Simulation summary

At the r2SCAN+rVV10 level, a regular Si-O bond near the interface of SiO2 on Si(001) (0.7 Å into the amorphous SiO2 from interface 1, total charge 0, reaction: among the atoms of Si-O + H2O, a step that breaks O-H and forms Si-O and O-H) (remark: one path at one site in one model; a more direct path may be much lower; not checked against measurements) shows an energy of the transition state relative to the neutral site alone and H2O in the gas of 1.08 eV.
According to RPBE//rev-vdW-DF2, the reaction Ni(CH2CHCH2)2(g) + H2(g) → Ni(s) + 2 CH3CHCH2(g) (remark: this method missed its lab check, putting depositions too far uphill) has an electronic reaction energy of -1.68 eV, a reaction free energy with each gas at 1 bar (200 °C) of -1.75 eV, a reaction free energy with each gas at 1 bar (300 °C) of -1.80 eV and a reaction free energy with each gas at 1 bar (400 °C) of -1.85 eV.
At the r2SCAN+rVV10 level, Mo(CO)6 adsorbate on the clean (110) surface of molybdenum (coverage 0.89 per nm², intact) (remark: this method missed its lab check; partly dissociated, with a bond stretched by over 18%) shows an adsorption energy (negative if bound) of -5.35 eV.
At the r2SCAN+rVV10 level, cation–anion codoped Pca2₁ HfO2 (Nb on 6.25% of cation sites, N on 3.12% of anion sites) (stress-free, one quasi-random Hf30Nb2O62N2 cell) (remark: not checked against measurements) shows a mean optical permittivity of 4.95.
At the RPBE//rev-vdW-DF2 level, SiHN(CH3)2* → SiN(CH3)2* + H* on Si-terminated HfSi(210) (b < c < a) (remark: not checked against measurements) shows a reaction energy (each species adsorbed separately) of 0.33 eV.
At the r2SCAN on r2SCAN+rVV10 geometries level, the reaction Si-N + NH3 → Si-NH2 + H-N of one molecule with one Si-N bond in Si40O40N18C10H14 model of amorphous SiOCN with 11 at.% hydrogen (at one 1.75 Å bond picked for a low transition state and for a low product, with the attacked Si bonded to 2 O and 2 N, and the leaving N to 3 Si at angles of 125° and 126° to the bond) (remark: barely checked against measurements; the glass is a bond-switching model; probably about 0.2 eV too low, to judge by coupled cluster on molecules) shows a transition-state energy (relative to the free gas and the empty glass) of 0.68 eV and an activation barrier (from the molecule's lowest state beside the bond) of 1.12 eV.
At the r2SCAN ΔSCF on r2SCAN+rVV10 geometries level, an O atom (bonded to Si and Ti of the surface) of reacted O2 (split into 2 × O (on Si and Ti)) on bare C54-TiSi2(001) (coverage 0.64 per nm²) (remark: not checked against measurements; the thin slab distorts; the surface is metastable, as it has a lower form; other products may be lower) shows a core-level O 1s binding-energy shift (relative to O bonded to 2 H in gaseous H2O, after adding the adsorbate-free surface's work function) of -6.03 eV, an initial-state part of the O 1s shift (relative to O bonded to 2 H in gaseous H2O, after adding the adsorbate-free surface's work function) of -0.66 eV and a final-state (screening) part of the O 1s shift (relative to O bonded to 2 H in gaseous H2O, after adding the adsorbate-free surface's work function) of -5.37 eV.
At the r2SCAN+rVV10 level, one H2 molecule in a-Si3N4 (at one cell's bottleneck, centred 1.38 Å from the nearest atom of the undisturbed glass, closest contact H to N 1.92 Å) (remark: not checked against measurements; a learned potential made the glass; for the intact gas, which may also react with the glass; the gas reacts beyond the saddle) shows a barrier to permeation (highest point of the easiest path through the glass, relative to the free gas) of 2.71 eV, a barrier to diffusion (highest point of the easiest path through the glass, relative to the lowest site) of 2.66 eV and a zero-point correction to the barrier to permeation of 0.21 eV.